compound & symmetry & case & functional & remark & γ_surf [J/m^2] \\
\hline
antiperovskite Sc3AlC & Pm-3m & (100) surface & r2SCAN & - & 1.57 \\
monoclinic Ti8CN2(001) & C2/m & - & r2SCAN & - & 1.92 \\
Th5Tc3 & P63/mcm & (11-22) surface & PBEsol & - & 1.22 \\
alacranite (As8S9) & P2/c & (20-1) facet & r2SCAN+rVV10 & - & 0.19 \\
monoclinic Ag2HgGeSe3S(11-1) & Cm & - & r2SCAN+rVV10 & perhaps lowered by a distortion & 0.41 \\
quadruple perovskite SmCu3Mn4O12(310) & - & - & r2SCAN & - & 1.61 \\
monoclinic Pt3Ge(110) & C2/m & - & r2SCAN & - & 1.34 \\
monoclinic NbW2O8(100) & P2_1/m & - & r2SCAN+rVV10 & - & 0.47 \\
hexagonal MnCuGa(10-13) & P6_3/mmc & - & r2SCAN & - & 1.39 \\
hexagonal TaV2C(10-12) & P6_3/mmc & - & r2SCAN & - & 2.72 \\
cubic ErAuPb(100) & F-43m & - & r2SCAN & - & 1.12 \\
BaTi(AsO4)2 & C2/m & (11-2) surface & r2SCAN & - & 0.59 \\
monoclinic La2Ti3O9(010) & C2/m & - & r2SCAN & - & 1.33 \\
Mg8In7WF40 & C2 & (40-1) surface & r2SCAN & - & 0.58 \\
sigma-Nb2Ir(111) & - & - & r2SCAN+rVV10 & - & 3.17 \\
Pr3HoO6 & R-3 & (0001) surface & r2SCAN & - & 1.21 \\
rhombohedral CdGa4Sb4Se(11-20) & R3m & - & r2SCAN & - & 0.52 \\
AgCuHgGeTe4 & I-4 & (213) surface & r2SCAN+rVV10 & - & 0.46 \\
rhombohedral KZrS2(0001) & R-3m & - & r2SCAN & - & 0.54 \\
orthorhombic PrCuGe2(131) & Cmcm & - & r2SCAN & - & 0.88 \\
cubic HoZrAl4(100) & F-43m & - & r2SCAN & - & 1.70 \\
cubic K3SbS4(411) & I-43m & - & r2SCAN & may be polar & 0.41 \\
In2SbSe & P4/mmm & (001) surface & PBEsol & - & 0.36 \\
orthorhombic La2Cu5Ga3(101) & Ibam & - & r2SCAN & - & 1.10 \\
tetragonal ScZr2Sb(212) & P4_2/mmc & - & r2SCAN & - & 1.28 \\
trigonal CoNiSb2(02-21) & P-3m1 & - & r2SCAN & - & 1.04 \\
orthorhombic Bi3Te(101) & Pmm2 & - & r2SCAN+rVV10 & - & 0.40 \\
inverse trirutile Mn2TeO6(110) & P4_2/mnm & - & r2SCAN+rVV10 & - & 0.78 \\
ZrFe2Si2 & I4/mmm & (103) surface & r2SCAN & - & 1.78 \\
orthorhombic CsTmCdSe3(130) & Cmcm & - & r2SCAN+rVV10 & - & 0.45 \\
monoclinic Zn2Sn2As3P(001) & C2 & - & r2SCAN & - & 0.67 \\
ZnCN2 & R-3m & (11-20) surface & r2SCAN+rVV10 & - & 0.71 \\